{"formula": "MoCl3···GeH3Cl product complex formed by gas-phase abstraction from MoCl4 by GeH3", "case": "2S + 1 = 4", "xc": "ωB97X-D3(BJ)", "entropy change from the isolated reactants at 298 K and 1 bar [J/(mol K)]": -132.1, "net Hirshfeld charge on the first reactant moiety [e]": -0.26, "α minus β electron population on the first reactant's atoms": 2.98}